DFT results

Cu1 Li5 O4 (space group C2/m, no. 12), cadmium replacing copper, 1 in 7 by DFT (r2SCAN) → substitution energy 0.84 eV
Al4 Ir3 Rh1 (space group I4/mmm, no. 139), (100)-oriented surface, 8.4 Å film by DFT (r2SCAN) → work function 5.12 eV